First-principles data

[HSE06+D3] monoclinic ZrSn2S5Se (space group Cm): average interlayer distance d = 6.167 Å
[LDA] trigonal SnGeTe3 (space group P-31m): D(E) averaged from about 0.4 eV below to about 0.4 eV above EF = 0.349 states/eV per atom